First-principles data

* CoPdAg₂In intermetallic in P3m1: DFT (PBEsol) (remark: without LO-TO splitting) maximum zone-center phonon frequency (no LO-TO splitting) 216 cm-1
* RbScO₂ (rubidium scandium oxide) in P6₃/mmc, at 1.5 GPa: hybrid DFT (HSE06) (remark: without LO-TO splitting) maximum zone-center phonon frequency (no LO-TO splitting) 618 cm-1
* Cd₃MgSe₄ (cadmium magnesium selenide) in I4̄2m: hybrid DFT (HSE06) (remark: without LO-TO splitting) maximum zone-center phonon frequency (no LO-TO splitting) 276 cm-1
* Na₂Ba₂BiSb (sodium barium bismuth antimonide) in P4̄m2: hybrid DFT (HSE06) (remark: without LO-TO splitting) maximum zone-center phonon frequency (no LO-TO splitting) 147 cm-1
* Ba₂Ni₂In intermetallic in R3̄m, at 1 GPa: PET-OMat-S (machine-learned potential) (remark: without LO-TO splitting) maximum zone-center phonon frequency (no LO-TO splitting) 216 cm-1
* MgTl2Se4 in R-3m: r2SCAN+D3(BJ) (remark: without LO-TO splitting) maximum zone-center phonon frequency (no LO-TO splitting) 253 cm-1
* Nb2WAlC2 in P63mc: PET-OMAD-S (machine-learned potential) (remark: without LO-TO splitting) maximum zone-center phonon frequency (no LO-TO splitting) 646 cm-1
* AcZn2VN4 in I-42m, +2% uniaxial strain along [001]: DFT (PBEsol) (remark: without LO-TO splitting) maximum zone-center phonon frequency (no LO-TO splitting) 780 cm-1
* VNi₂Si₂ (vanadium nickel silicide) in I4/mmm: HSE12s (remark: doubtful; without LO-TO splitting) maximum zone-center phonon frequency (no LO-TO splitting) 570 cm-1
* Ca₂ZrMnO₆ (calcium zirconium manganese oxide) in Fm3̄m: hybrid DFT (HSE06) (remark: not the ground state; without LO-TO splitting) maximum zone-center phonon frequency (no LO-TO splitting) 898 cm-1
* Ag3AuSe2 in R32, -1% uniaxial strain along [11-20]: DFT (PBEsol) (remark: without LO-TO splitting) maximum zone-center phonon frequency (no LO-TO splitting) 200 cm-1
* iron platinum in P4/nmm: DFT (r2SCAN) (remark: doubtful: it relaxed to a cell whose proportions differ from the given one's by over 8%; without LO-TO splitting) maximum zone-center phonon frequency (no LO-TO splitting) 268 cm-1
* calcium hexafluorotitanate in Fm3̄m: DFT (PBEsol) (remark: without LO-TO splitting) maximum zone-center phonon frequency (no LO-TO splitting) 642 cm-1
* WRh intermetallic in P4/mmm: PET-OMat-S (machine-learned potential) (remark: without LO-TO splitting) maximum zone-center phonon frequency (no LO-TO splitting) 174 cm-1
* SrZn₂O₃ (strontium zinc oxide) in Immm: MACE-MPA-0 (machine-learned potential) (remark: without LO-TO splitting) maximum zone-center phonon frequency (no LO-TO splitting) 515 cm-1
* InHfF₅ (indium hafnium fluoride) in Imm2: DFT (r2SCAN) (remark: without LO-TO splitting) maximum zone-center phonon frequency (no LO-TO splitting) 599 cm-1